DFT results

Within r2SCAN on rescaled PBEsol geometries, (0001) cleavage with Fe replacing Co atoms at the fracture plane in cobalt metal (P63/mmc) (4.78 Fe per nm² or 1 per 4 primitive cells of the plane, neutral cell, cut between atomic planes 1.98 Å apart) (remark: not checked against measurements) is found to have a rigid ΔW_sep per Fe atom (doped minus pure crystal) of -0.01 eV, a maximum traction under rigid separation (estimated at the PBEsol peak-traction opening) of 34.7 GPa and a relative change in peak traction with respect to the pure crystal, estimated at the PBEsol peak opening of 0.0 %.